Computed values

Co_5/MgO(100) (clean surface), unreacted on the surface
functional: r2SCAN+rVV10
remark: this method missed its lab check; the flat form isn't level
energy of the heaped or upright form less the flat-lying form: -1.26 eV